gaseous SiHCl, name: chlorosilylene by ωB97X-D3(BJ) => Si Hirshfeld charge 0.24 e, H Hirshfeld charge -0.10 e, Cl Hirshfeld charge -0.14 e
gaseous Si(NsBu2), name: (di-sec-butylamido)silicon by ωB97X-D3(BJ) => Si Hirshfeld charge 0.04 e, Hirshfeld charge on the di-sec-butylamido ligand -0.04 e, Hirshfeld ρ_s(Si) 0.81, Hirshfeld spin population on the di-sec-butylamido ligand 0.19